DFT results

r2SCAN+rVV10 with HSE06 band edges + a hydrogenic model with r2SCAN's band mass predicts that As-site Br in zinc-blende InAs [F-43m] (remark: spin-orbit coupling matters here, and is left out; this method missed its lab check) has an E(+2/+1) - E_VBM of 0.41 eV, an E_CBM - E(+2/+1) of 0.01 eV, an E(+1/0) - E_VBM of 0.42 eV and an E_CBM - E(+1/0) of 0.00 eV. DFT-r2SCAN predicts that tetragonal (P42/nmc) HfO2 co-doped with 12.5 at.% La and 12.5 at.% Nb (cation basis) (cell and ions relaxed to zero stress, single Hf24La4Nb4O64 SQS cell) (remark: not checked against measurements; the tetragonal cell is distorted, and is tetragonal only on average) has a ⟨ε_∞⟩ of 4.80. r2SCAN+rVV10 predicts that the reaction O-H* + GeMe4 → O-GeMe3* + CH4 (first ligand exchange) on α-cristobalite SiO2(101) surface with 4.9 single silanol groups/nm² (1.63 nm² supercell) has a ZPVE correction to ΔE‡ referenced to the adsorbed reactants of -0.02 eV, a zero-point energy correction to the transition-state energy relative to the separated reactants of -0.01 eV, a zero-point correction to the adsorption energy of the unreacted molecule of 0.01 eV and a ΔZPE (separated reactants → separated products) of -0.01 eV. LAK on r2SCAN geometries gives a Zn atom (bonded to 5 O; 3.34 Å from the defect) at interstitial H (charge -1; as H on metal; nearest metals Zn at 1.8 Å, In at 1.9 Å, Zn at 2.7 Å, Ga at 2.7 Å and In at 2.8 Å) in low-density amorphous InGaZnO4 (5.24 g/cm³) (remark: such values missed their lab check; a learned potential made the glass; usually not the lowest form at this charge; includes a lasting rearrangement of the glass) a ⁶⁷Zn quadrupolar coupling constant C_Q of 18.4 MHz. HSE06 ΔSCF on r2SCAN+rVV10 geometries gives a surface Hf atom (bonded to 5 O, and to F of the adsorbate; 1.0 Å below the adsorbate-free surface's top heavy atom) beside the adsorbed product of the step MoF6 → MoF5* + F* on bare, unpassivated (-111) surface of the monoclinic polymorph of HfO2 (surface coverage 0.76 nm⁻²) (remark: its lab check passed, but had no case like this; the product may have lower forms; less sure for a transition metal in a compound) an E_B(Hf 4f7/2) − E_B(substrate Hf 4f7/2) of 0.60 eV. transition-state theory on HSE06-D3(BJ)//r2SCAN+rVV10 predicts that the reaction C3H7O* + H2 → iPrOH + H* at a full inhibitor layer of isopropanol (bound by iPrOH + OH* → C3H7O* + H2O; 3.6 per nm²) on a-Al2O3 (7.2 OH/nm²) (in-plane cell area 1.11 nm², pressure of the gas 10 Pa) (remark: r2SCAN+rVV10 missed its lab check on layers' densities and losses; one patch of a glass that a learned potential made; the slab has a lower form) has a lg(r_net / s⁻¹) per site, competing pathways excluded, T = 150 °C of -20.1, a lg(r_net / s⁻¹) per site, competing pathways excluded, T = 250 °C of -14.7, a lg(r_net / s⁻¹) per site, competing pathways excluded, T = 350 °C of -11.2 and a lg(r_net / s⁻¹) per site, competing pathways excluded, T = 450 °C of -8.7. rev-vdW-DF2 predicts that the reaction Ru(CH3NC(CH3)NCH2)(Me-amd)* → Ru(Me-amd)* + CH3NC(CH3)NCH2* on Ru(10-11) (Me-amd: N,N'-dimethylacetamidinate) (remark: this method puts whole depositions too far uphill) has a surface reaction energy ΔE, each adsorbate in its own cell of 0.07 eV. r2SCAN+rVV10 predicts that the etch step (*Si)2SiCl2 + F2(g) → (*Si)SiCl2F + *SiF (F2 breaking the Si-Si back bond; once the site has reacted with 1 Cl2) on Si(111) with every top Si atom bearing a single Cl (1.15 nm² surface cell) (remark: this method missed its lab check on barriers; a lower path may exist; a structure isn't fully relaxed; an adsorbed atom starts beneath the surface; includes the strain of a crowded layer; other bonds change too) has an activation energy of the reverse reaction of 8.03 eV.